According to r2SCAN meta-GGA, V6SiC4 (space group Cmcm) has an unscreened free-electron (Drude) plasma energy of 2.86 eV, a smallest eigenvalue of the unscreened plasma frequency tensor of 2.19 eV, an α_s (opaque sample) of 42 %, a T_lum (film thickness 10 nm) of 25 % and a mean ε2 over 800–2500 nm (interband only, no Drude term) of 51.

According to r²SCAN+rVV10, Sr5Au2N2 (space group C2/m, #12) has an ε_1 at 633 nm of 3.6 and an imaginary part of the dielectric function at 633 nm of 10.

At the r²SCAN+rVV10 level, Ca11GaSb9 (space group Iba2, #45) shows a mean atomic volume of 29.1 Å^3/atom.

According to r2SCAN meta-GGA, Ba2Ga3Te6O16F5 (space group P4/mbm) has an average electron effective mass of 0.61 m0.

According to r²SCAN+rVV10, Cs3NaAu2P2 (space group Pm, #6) has an electron mass parallel to the b-axis of 0.34 m0, a [10−1]-direction electron mass of 0.62 m0 and a [101]-direction electron mass of 0.77 m0.

According to r2SCAN meta-GGA, Mg2ScPaS6 (space group R3, #146) has a conduction-band density-of-states effective mass of 30 m0, an effective conduction band density of states (300 K) of 4.2e+21 per cm³, an energy separation to the next conduction band of 0.10 eV, a hole effective mass m_p* of 2.4 m0, a m*_DOS,h of 7.0 m0 and a VB effective density of states at 300 K of 4.6e+20 per cm³.

According to r2SCAN meta-GGA, Ca3LaPd2 (space group Pmc21, #26) has a DOS(E_F) of 0.75 per eV per atom.

At the r2SCAN meta-GGA level, YCuSbO (space group P4/nmm, #129) shows an absorption cross section per particle volume (C_abs/V) for a small sphere immersed in water, 400 to 700 nm of 8.5 μm²/μm³ and an absorption cross section per particle volume (C_abs/V) for a small sphere immersed in water, 700 to 1350 nm of 16 μm²/μm³.

According to r2SCAN meta-GGA, MgPdPt (space group Pm, #6) has a DOS(E_F) of 0.39 per eV per atom.

According to r2SCAN meta-GGA, TiVNi (space group P4/nmm, #129) has an unscreened free-electron (Drude) plasma energy of 3.44 eV, a smallest eigenvalue of the unscreened plasma frequency tensor of 3.09 eV, a lowest plasmon frequency of 15.39 eV, an α_s (opaque sample) of 41 %, a T_lum (film thickness 10 nm) of 19 % and a hyperbolic spectral bandwidth Δ(ħω) of 0.00 eV.

According to r2SCAN meta-GGA, La5Ag2 (space group C2/c, #15) has a mean atomic volume of 33.1 Å^3/atom.

At the r²SCAN+rVV10 level, K4Er3TmTe8 (space group R-3m, #166) shows a conduction-band density-of-states effective mass of 1.3 m0, an effective conduction band density of states (300 K) of 3.5e+19 per cm³, an energy separation to the next conduction band of 0.00 eV, a hole effective mass m_p* of 0.50 m0, a m*_DOS,h of 1.0 m0 and a VB effective density of states at 300 K of 2.5e+19 per cm³.

According to r²SCAN+rVV10, RbErZnS3 (space group Cmcm, #63) has an average electron effective mass of 0.62 m0.

At the r2SCAN meta-GGA level, Sc(HPO4)(H2PO4)·H2O (space group P21/c, #14) shows an average net Bader charge per Sc atom of 2.22 e, an average net Bader charge per H atom of 0.65 e, an average net Bader charge per P atom of 3.89 e and an average net Bader charge per O atom of -1.47 e.

According to r2SCAN meta-GGA, RhAg7 (space group Fm-3m) has a mean atomic volume of 16.8 Å^3/atom.

According to r2SCAN meta-GGA, YZn4Ga2 (space group Cmmm, #65) (remark: metallic, and in good metals electrons carry most of the heat) has a Pugh's ratio B/G of 1.87, a speed of sound (longitudinal) of 4.63 km s⁻¹, a shear wave velocity of 2.58 km s⁻¹, a mean sound speed of 2.88 km s⁻¹, a Debye temperature θ_D of 334 K and a κ_L,min of 0.83 W m-1 K-1.